Ga-Zn-O in the amorphous phase (Ga:Zn at. ratio 5:1), O atom (bonded to 3 Ga; 2.90 Å from the defect) at an O vacancy holding one H (charge +1; as H on metal; the missing O was bonded to 2 Ga and 1 Zn; nearest metals Ga at 1.8 Å, Ga at 2.2 Å, Zn at 2.4 Å, Ga at 2.9 Å and Ga at 3.1 Å) / LAK on r²SCAN geometries (remark: such values missed their lab check; a learned potential made the glass) / C_Q (e²qQ/h) of ¹⁷O: 5.74 MHz
bare Mo(110), band of the Mo-C stretch of C bonded to three Mo and O (one mode per cell) at the reacting site after the step W(CO)6 → W(CO)5* + CO*, 1.1 nm² cell / r²SCAN+rVV10 (remark: not checked against measurements; the product may have lower forms) / infrared intensity per cell for polarization perpendicular to the surface: 0.1 km/mol
vapor-phase conversion of MoBr₄ and SiH(CH₃)₃ into MoHBr₃ and SiBr(CH₃)₃ by exchange of ligands / r²SCAN-D4//ωB97X-D3(BJ) (remark: not checked against measurements) / ΔH of reaction at 298 K: 13.9 kJ mol⁻¹
Ru(0001), with a full layer of H in fcc hollows, surface Ru atom (bonded to 4 H and 9 Ru, and to Si of the adsorbate; 0.3 Å above the adsorbate-free surface's top heavy atom; one of 2 alike) beside intact adsorbed SiH3(NMe2), coverage 0.99 per nm² / RPBE ΔSCF on r²SCAN+rVV10 geometries (remark: its lab check passed, but had no case like this) / Ru 3d5/2 core-level binding energy relative to E_F (calibrated against one experimental peak): 279.97 eV / Ru 3d5/2 binding energy shift relative to the substrate peak: -0.02 eV
wurtzite GaN in P6₃mc, platinum-on-gallium substitution, charge +2, spin 1/2, about Cs symmetry, nucleus: N with 1 Pt at 1.96 Å and 3 Ga at 2.01 to 2.03 Å, 1.96 Å from the atom with the most spin / hybrid DFT (HSE06) / principal component of A(¹⁴N) with the smallest absolute value: -0.86 MHz / principal component of A(¹⁴N) with the second-largest magnitude: -2.27 MHz / ¹⁴N HFC tensor principal value of greatest magnitude: 9.28 MHz / core-polarization correction to the ¹⁴N Fermi-contact hyperfine coupling: -3.12 MHz
a 4-atom Mg cluster on β-Si3N4(10-10) with 4.5 NH2 and 4.5 NH per nm², lowest form found, unreacted with the surface / rev-vdW-DF2 (remark: the same calculation in r2SCAN+rVV10 missed its lab check; may include a change of the surface itself; a cluster changed between flat and heaped in this method; the flat form isn't level) / per-atom dissociation energy of the supported cluster into isolated adatoms: 0.37 eV / E_detach (one atom to an isolated adatom): 0.69 eV / excess energy per atom relative to the bulk metal: 0.73 eV / binding energy per atom relative to free atoms (positive = bound): 0.64 eV / ΔE of fission into supported clusters of size 2 and 2: 1.13 eV
amorphous indium gallium zinc oxide with an atomic ratio of In:Ga:Zn = 1:3:6, O atom (neighbours Zn at 1.90 Å (which has 4 O), Zn at 1.93 Å (3 O), Zn at 1.98 Å (2 O); 2.61 Å from the defect) at an O vacancy with one H 2.9 Å away (charge -1; as H on metal; the missing O was bonded to 1 Ga and 3 Zn; the metals nearest to the vacant site are Zn at 1.7 Å, Ga at 1.7 Å, Zn at 1.7 Å, Zn at 2.6 Å and Zn at 2.9 Å) / LAK on r²SCAN geometries (remark: such values missed their lab check; a learned potential made the glass; metals trap two of the electrons, and in HSE06 such forms are almost never as stable as charge +1) / C_Q (e²qQ/h) of ¹⁷O: 2.33 MHz / electric field gradient asymmetry parameter: 0.72
HfO2 in Pca21, interstitial O, net spin 0 μB at charge 0 and 1 μB at charge -1 / HISS (remark: a lower electronic state was found; one charge is never the lowest (negative U); from an extrapolated curve; such barriers missed their lab check, and real ones can be far lower) / classical thermal barrier for electron capture from the 1D configuration-coordinate model, starting charge state 0: 0.08 eV / Marcus activation energy for electron capture by the defect in charge state 0: 0.02 eV / Marcus barrier for hole capture in charge state -1: 0.01 eV
polar orthorhombic (Pca21) HfO2 with La on 6.25% of the cation sites and compensating vacancies on 1.56% of the O sites, (111) film at +1% biaxial strain, one quasi-random Hf30La2O63 cell, uniform polarization reversal with the polar and spacer layers swapping roles / r²SCAN+rVV10 / average volume per cation in the transition-state structure: 35.44 Å³ / computed band-gap energy (at the transition state): 4.15 eV
gaseous Sb(NCO)3, name: tris(isocyanato)antimony / ωB97X-D3(BJ) / Hirshfeld charge of the antimony atom: 0.72 e / Hirshfeld charge on each isocyanato ligand: -0.24 e
monoclinic ZrO₂, osmium-on-zirconium substitution, charge +2, spin 1, about C1 symmetry, nucleus: O with 1 Os at 1.93 Å and 2 Zr at 2.19 to 2.21 Å, 1.93 Å from the atom with the most spin / PBEsol on HSE06 geometries / isotropic hyperfine interaction with the oxygen-17 nucleus: -2.48 MHz / ¹⁷O anisotropic hfi parameter (A∥ − a)/2: -9.90 MHz / e²qQ/h for ¹⁷O: -5.41 MHz / local spin population from Voronoi analysis: 0.196 electrons
hexagonal MoP (molybdenum phosphide) in P-6m2, vacancy-mediated bismuth diffusion, Mo-site substitutional–vacancy pair, vacancy also on the Mo site / optB86b-vdW on r²SCAN geometries (remark: not checked against measurements; a structure wasn't relaxed in its final electronic state) / solute–vacancy binding energy (positive = attractive): 0.47 eV
gas-phase formation of Hf(CH₃O)₂F₂ and CH₃OH from Hf(CH₃O)₃F and HF by protonolysis / collision theory for hard spheres 5 Å across (remark: not checked against measurements; no saddle was found, and the real rate may be far lower) / log10 of an upper limit on the rate constant (cm³ molecule⁻¹ s⁻¹) at 100 °C in the high-pressure limit: -9.3 / log10 of an upper limit on the rate constant (cm³ molecule⁻¹ s⁻¹) at 200 °C in the high-pressure limit: -9.2 / log10 of an upper limit on the rate constant (cm³ molecule⁻¹ s⁻¹) at 300 °C in the high-pressure limit: -9.2 / log10 of an upper limit on the rate constant (cm³ molecule⁻¹ s⁻¹) at 400 °C in the high-pressure limit: -9.2
atomic H adsorbed on Si-terminated MnP-type RhSi(011) (axes b < a < c) precovered with 15.2 H per nm², supercell area of 1.58 nm² / rev-vdW-DF2 / minimum bond length from adsorbed-species hydrogen to surface rhodium: 1.59 Å
4H-SiC, mercury-on-silicon substitution, 4H polytype, charge 0, spin 1, on the hexagonal site of Si, about Cs symmetry, nucleus: Si with 4 C at 1.84 to 1.88 Å, 1.84 Å from the atom with the most spin / PBEsol on HSE06 geometries / local spin population from Voronoi analysis: 0.005 electrons
In₂O₃ in the amorphous phase, In atom (neighbours O at 2.06, 2.10, 2.16, 2.16 and 2.31 Å; nearest metal In at 3.13 Å; 2.87 Å from the defect) at interstitial H (charge +1; as a hydroxyl; nearest metals In at 2.6 Å, In at 2.7 Å, In at 2.8 Å, In at 2.9 Å and In at 2.9 Å) / DFT (r2SCAN) (remark: not checked against measurements; a learned potential made the glass; without the cell's charged background, about 0.2 eV higher per unit of positive charge; with the core hole its sign may differ) / In 1s binding energy shift in the initial-state approximation, relative to the In mean in the pristine film: 0.23 eV / initial-state indium 1s core-electron binding energy minus that of the same atom without the defect: 0.40 eV